Simulation summary

BEEF-vdW predicts that As substituting for Se (site 1 of 4) in HfSeTe (space group P3m1) (1 in 16) has an electronic density of states near the Fermi level (within about 0.4 eV) of 0.235 states/eV per atom.
r2SCAN gives Pt substituting for Ge in hexagonal Mn3Ge (space group P63/mmc) (1 in 6) an electronic density of states near the Fermi level (within about 0.4 eV) of 0.733 states/eV per atom, a spin polarisation in the vicinity of the Fermi level of -36.41 %, a total magnetic moment per cell of 63.98 μ_B and a maximum atom-resolved spin moment of 3.721 μ_B.
r2SCAN predicts that Sr substituting for Ti in TiAu2 (space group I4/mmm) (1 in 9) has an electronic density of states near the Fermi level (within about 0.4 eV) of 0.506 states/eV per atom, a spin polarisation in the vicinity of the Fermi level of 36.04 %, a total magnetic moment per cell of 3.766 μ_B and a maximum atom-resolved spin moment of 0.517 μ_B.
LDA gives a neutral vacant In site (site 1 of 2) in In5Ga3Te8 (space group No. 139) (supercell size: 32 atoms) an electronic density of states near the Fermi level (within about 0.4 eV) of 0.399 states/eV per atom.
SCAN+rVV10 gives a Bi-for-Sb substitution in Sr2Rh5Sb4 (space group No. 69) (1 out of 12) an electronic density of states near the Fermi level (within about 0.4 eV) of 0.509 states/eV per atom.
r²SCAN+SOC gives PdZn5 (space group No. 189) an electronic density of states near the Fermi level (within about 0.4 eV) of 0.239 states/eV per atom.
HSE06 gives SrCu (space group No. 62) an electronic density of states near the Fermi level (within about 0.4 eV) of 0.487 states/eV per atom.
PBEsol gives neutral interstitial La in La4Ge3 (space group No. 220) (supercell size: 28 atoms) (remark: doubtful) an electronic density of states near the Fermi level (within about 0.4 eV) of 0.634 states/eV per atom.
OFR2 gives SrLa2InN (space group P4/mmm) an electronic density of states near the Fermi level (within about 0.4 eV) of 0.576 states/eV per atom.
HSE06 predicts that Zn substituting for In in Y2IrIn (space group P4/mmm) (1 in 8) has an electronic density of states near the Fermi level (within about 0.4 eV) of 0.449 states/eV per atom.
rVV10 predicts that an Ir-for-Co substitution in MnCoGa2 (space group No. 123) (1 out of 8) has an electronic density of states near the Fermi level (within about 0.4 eV) of 0.551 states/eV per atom, a spin polarisation in the vicinity of the Fermi level of -19.78 %, a total magnetic moment per cell of 18.87 μ_B and a maximum atom-resolved spin moment of 2.589 μ_B.
r2SCAN predicts that a Si-for-Al substitution (next to 6 Al, 2 Cu and 6 Ni) in CoNi3Cu2Al6 (space group No. 38) (1 out of 12) has an electronic density of states near the Fermi level (within about 0.4 eV) of 0.358 states/eV per atom.
rSCAN predicts that Zr6ZnBiSb (space group No. 174) has an electronic density of states near the Fermi level (within about 0.4 eV) of 0.645 states/eV per atom.
r2SCAN gives Fe2Co2Pt (space group No. 160) an electronic density of states near the Fermi level (within about 0.4 eV) of 0.716 states/eV per atom, a spin polarisation in the vicinity of the Fermi level of -59.37 % and a maximum atom-resolved spin moment of 3.097 μ_B.
PBEsol predicts that Cr substituting for V in VNi3Se4 (space group P-43m) (1 in 4) has an electronic density of states near the Fermi level (within about 0.4 eV) of 0.837 states/eV per atom, a spin polarisation in the vicinity of the Fermi level of -4.04 %, a total magnetic moment per cell of 3.357 μ_B and a maximum atom-resolved spin moment of 0.326 μ_B.
r2SCAN gives Ti6In6PN2 (space group No. 12) an electronic density of states near the Fermi level (within about 0.4 eV) of 0.531 states/eV per atom and a Ti2In2N–Ti2In2P mixing energy (R-3m endmembers as reference) of 19.73 meV atom⁻¹.